Calculated properties

Be4SeS3 (space group P-43m) (temperature: 300) was studied in r2SCAN+rVV10, where its κph ∥ c (300 K, BTE, r2SCAN) equals 73.95 W/(m·K).

CdMgS2 (space group P3m1) (temperature: 300) was studied in r2SCAN+rVV10, where its κph ∥ c (300 K, BTE, r2SCAN) equals 2.55 W/(m·K).

Within DFT (r2SCAN), Ca2Pt3O8 (space group R-3m) (temperature: 300) is found to have a κph ∥ c (300 K, BTE, r2SCAN) of 16.06 W/(m·K).

Within r2SCAN+rVV10, Sc10O6Se9 (space group C2/m) (temperature: 300) is found to have a κph ∥ c (300 K, BTE, r2SCAN) of 4.62 W/(m·K).

LaMg2NbN4 (space group P3121) (temperature: 300) was studied in DFT (r2SCAN), where its κph ∥ c (300 K, BTE, r2SCAN) equals 2.94 W/(m·K).

Within r2SCAN+rVV10, Al3InSb4 (space group P-43m) (temperature: 300) is found to have a κph ∥ c (300 K, BTE, r2SCAN) of 20.92 W/(m·K).

AlLaTeO6 (space group P312) (temperature: 300) was studied in DFT (r2SCAN), where its κph ∥ c (300 K, BTE, r2SCAN) equals 7.26 W/(m·K).

Within DFT (r2SCAN), Hf2In3Cu6LiO12 (space group P-31m) (temperature: 300, grain: 50) is found to have a κph ∥ c (300 K, BTE, r2SCAN) of 2.22 W/(m·K).

Al4B6O15 (space group R3) (temperature: 300) was studied in DFT (r2SCAN), where its κph ∥ c (300 K, BTE, r2SCAN) equals 23.15 W/(m·K) and its lattice heat conductivity over linear thermal expansivity (λ_lat/α) at 300 K with the r2SCAN functional equals 3.67 MW/m.

HfGeO4 (space group I41/a) (temperature: 300) was studied in DFT (r2SCAN), where its κph ∥ c (300 K, BTE, r2SCAN) equals 9.62 W/(m·K).

Sn3Ge4Si (space group I-42m) (temperature: 300) was studied in r2SCAN+rVV10, where its κph ∥ c (300 K, BTE, r2SCAN) equals 21.98 W/(m·K).

Hf2La2O7 pyrochlore (temperature: 300) was studied in DFT (r2SCAN), where its κph ∥ c (300 K, BTE, r2SCAN) equals 3.15 W/(m·K).

Within DFT (r2SCAN), Sn4Ag3SiP6 (space group I-42m) (temperature: 300) is found to have a κph ∥ c (300 K, BTE, r2SCAN) of 0.74 W/(m·K).

Sn4SrTe5 (space group I4) (temperature: 300) was studied in r2SCAN+rVV10, where its κph ∥ c (300 K, BTE, r2SCAN) equals 1.18 W/(m·K).

Within DFT (r2SCAN), Al2Be2CSe2S (space group Pmm2) (temperature: 300) is found to have a κph ∥ c (300 K, BTE, r2SCAN) of 28.91 W/(m·K) and a relative increase in r²SCAN κ_lat at T = 300 K on removing phonon-isotope scattering of 22.4 %.

When TiO2 (phase not stated) is measured, the thermal conductivity is 12.6 W/(m K) (along c, 309 K). Within DFT (r2SCAN), TiO2 (space group C2/m) (temperature: 300) is found to have a κph ∥ c (300 K, BTE, r2SCAN) of 7.19 W/(m·K).

Within r2SCAN+rVV10, InZnGeAs3 (space group C2221) (temperature: 300) is found to have a κph ∥ c (300 K, BTE, r2SCAN) of 13.31 W/(m·K).

Within DFT (r2SCAN), Pd2BeS3 (space group I-4m2) (temperature: 300) is found to have a κph ∥ c (300 K, BTE, r2SCAN) of 20.26 W/(m·K) and a relative increase in r²SCAN κ_lat at T = 300 K on removing phonon-isotope scattering of 9.3 %.

Within DFT (r2SCAN), AgYTe2 (space group P3m1) (temperature: 300) is found to have a κph ∥ c (300 K, BTE, r2SCAN) of 0.70 W/(m·K).

Within DFT (r2SCAN), AlC2P (space group I-42d) (temperature: 300, grain: 20) is found to have a κph ∥ c (300 K, BTE, r2SCAN) of 225.62 W/(m·K).

Bi2BaLi6Te (space group R3m) (temperature: 300) was studied in r2SCAN+rVV10, where its κph ∥ c (300 K, BTE, r2SCAN) equals 1.11 W/(m·K).

Al2MgSiO6 (space group R3) (temperature: 300, grain: 20) was studied in DFT (r2SCAN), where its κph ∥ c (300 K, BTE, r2SCAN) equals 22.94 W/(m·K).

β-PbTeO3 (temperature: 300) was studied in DFT (r2SCAN), where its κph ∥ c (300 K, BTE, r2SCAN) equals 0.70 W/(m·K).

Within r2SCAN+rVV10, SnHgCs2Te4 (space group Fddd) (temperature: 300) is found to have a κph ∥ c (300 K, BTE, r2SCAN) of 0.25 W/(m·K).